LDA+U gives Y-site W in monoclinic YVO4 (C2/c, monoclinic) (1 in 4) a net spin moment of the cell of 3 μB and a largest spin moment on one atom of 1.058 μB.

hybrid DFT (HSE06) predicts that Se-site Sb (site 7 of 7) in trigonal Cd4Zn4Se7Te (P3m1, trigonal) (4.76% Sb) (remark: doubtful) has a net spin moment of the cell of 0.981 μB.

DFT-PBEsol gives Ba-site Sc in monoclinic BaTiO3 (P2_1/m, monoclinic) (1 in 6) a net spin moment of the cell of 1 μB and a largest spin moment on one atom of 0.277 μB.

DFT (LDA) gives O-site N in rhombohedral YOCl (1 in 8) a net spin moment of the cell of 1 μB and a largest spin moment on one atom of 0.747 μB.

r2SCAN+D3(BJ)-ATM predicts that P-site Ge in orthorhombic LaPS (Pnma, orthorhombic) (1 in 8) (remark: doubtful: the moment doesn't fit the electron count, so bands are partly filled on this k-mesh) has a net spin moment of the cell of 0.876 μB and a largest spin moment on one atom of 0.160 μB.

r2SCAN+D3(BJ)-ATM gives a neutral Na self-interstitial in monoclinic NaBiZr2O6 (C2/m, monoclinic) (30-atom cell) a net spin moment of the cell of 1 μB and a largest spin moment on one atom of 0.154 μB.

rVV10 gives Se-site Br (site 3 of 5) in trigonal TiSn4S5Se5 (P3m1, trigonal) (1 in 15) (remark: doubtful) a net spin moment of the cell of 0.246 μB and a largest spin moment on one atom of 0.040 μB.

CAM-B3LYP predicts that Si-site Fe in chalcopyrite ZnSiAs2 (1 in 8) has a net spin moment of the cell of 4 μB and a largest spin moment on one atom of 3.650 μB.

DFT (LDA) gives Si-site Re in alpha-quartz SiO2 (P3_221, trigonal) (1 in 9) a net spin moment of the cell of 1.001 μB.

DFT-PBEsol predicts that the neutral Ga vacancy (site 2 of 2) in monoclinic In3Ga2AlP6 (Pm, monoclinic) (24-atom cell) (remark: doubtful: the moment doesn't fit the electron count, so bands are partly filled on this k-mesh) has a net spin moment of the cell of 0.806 μB and a largest spin moment on one atom of 0.124 μB.

DFT (r2SCAN) gives N-site Al in cubic AgBC4N4 (P-43m, cubic) (1 in 16) a net spin moment of the cell of 2 μB and a largest spin moment on one atom of 0.786 μB.

DFT-PBEsol predicts that a neutral Sr vacancy in Sr2PAt (R-3m) (28-atom cell) has a net spin moment of the cell of 2.001 μB and a largest spin moment on one atom of 0.201 μB.

DFT (LDA) predicts that Mg-site Cu in trigonal MgAgCl3 (P-31m, trigonal) (1 in 6) has a net spin moment of the cell of 1 μB and a largest spin moment on one atom of 0.427 μB.

DFT-PBEsol predicts that the neutral Cu interstitial in trigonal BaInVF6 (P3m1, trigonal) (27-atom cell) has a net spin moment of the cell of 7 μB and a largest spin moment on one atom of 1.824 μB.

r2SCAN+D3(BJ)-ATM gives Sb substituting for Se (next to 1 Cd and 3 Hg) in Cd2HgSSe2 (P3m1) (1 in 8) (remark: doubtful: the moment doesn't fit the electron count, so bands are partly filled on this k-mesh) a net spin moment of the cell of 0.557 μB and a largest spin moment on one atom of 0.133 μB.

DFT (r2SCAN) predicts that O-site N (4-fold site) in perovskite NaUO3 (1 in 24) has a net spin moment of the cell of 6.999 μB and a largest spin moment on one atom of 1.068 μB.

DFT (LDA) predicts that Zn-site Ni in ilmenite-type ZnTiO3 (R-3, rhombohedral) (25% Ni) has a net spin moment of the cell of 2 μB and a largest spin moment on one atom of 1.471 μB.

rVV10 predicts that a neutral Hf interstitial in Hf2Zr2S7Se (P3m1) (48-atom cell) (remark: doubtful) has a net spin moment of the cell of 0.415 μB and a largest spin moment on one atom of 0.033 μB.

DFT-PBEsol gives Sb-site Pb in trigonal CsCaSbCl6 (P312, trigonal) (25% Pb) a net spin moment of the cell of 1 μB and a largest spin moment on one atom of 0.197 μB.

DFT-PBEsol gives a neutral Cd vacancy (site 3 of 4) in MgCd2ZnO4 (P3m1) (48-atom cell) (remark: doubtful: the moment doesn't fit the electron count, so bands are partly filled on this k-mesh) a net spin moment of the cell of 1.337 μB and a largest spin moment on one atom of 0.322 μB.

WC predicts that vanadium-site Fe in alpha-Zn3V2O8 (1 in 4) has a net spin moment of the cell of 3 μB and a largest spin moment on one atom of 2.173 μB.

DFT (LDA) gives Sn substituting for S in SO3 (P21/c) (1 in 8) a net spin moment of the cell of 2 μB and a largest spin moment on one atom of 0.512 μB.

DFT-PBEsol predicts that a neutral F interstitial in Co2As2O7 (P1) (33-atom cell) (remark: not the ground state) has a net spin moment of the cell of 19 μB and a largest spin moment on one atom of 2.664 μB.

r2SCAN+D3(BJ) predicts that vanadium on a lattice site in trigonal Ge (P-3m1, trigonal) (1 in 36) (remark: doubtful: the moment doesn't fit the electron count, so bands are partly filled on this k-mesh) has a net spin moment of the cell of 2.5 μB and a largest spin moment on one atom of 2.064 μB.

DFT-PBEsol predicts that Si-site S in cubic Mg2Si (Fm-3m, cubic) (1 in 16) (remark: doubtful) has a net spin moment of the cell of 0.484 μB and a largest spin moment on one atom of 0.010 μB.

DFT (r2SCAN) predicts that Bi-site Pb in monoclinic Bi2InS4Cl (C2/m, monoclinic) (1 in 6) has a net spin moment of the cell of 0.926 μB and a largest spin moment on one atom of 0.150 μB.

DFT-PBEsol predicts that O-site N (site 2 of 7) in triclinic BaCoP2O7 (P-1, triclinic) (3.57% N) has a net spin moment of the cell of 13 μB and a largest spin moment on one atom of 2.600 μB.

r2SCAN+rVV10 predicts that Mo on a lattice site (site 3 of 3) in open-framework Si (Si24) (Cmcm, orthorhombic) (1 in 36) has a net spin moment of the cell of 2 μB and a largest spin moment on one atom of 1.401 μB.

hybrid DFT (HSE06) predicts that Ge-site Pt in rhombohedral GeSb2Te4 (R3m, rhombohedral) (1 in 4) (remark: doubtful) has a net spin moment of the cell of 2 μB and a largest spin moment on one atom of 0.489 μB.

r2SCAN+rVV10 gives the neutral Li interstitial in orthorhombic BaAl2S2Se2 (Cccm, orthorhombic) (42-atom cell) a net spin moment of the cell of 1 μB and a largest spin moment on one atom of 0.096 μB.

DFT (r2SCAN) gives Pb substituting for Al in Ag2AlBO4 (I-4) (1 in 4) a net spin moment of the cell of 0.926 μB and a largest spin moment on one atom of 0.118 μB.

hybrid DFT (HSE06) gives Br substituting for S in FeRh2S4 (I41/amd) (1 in 16) a net spin moment of the cell of 15 μB and a largest spin moment on one atom of 3.092 μB.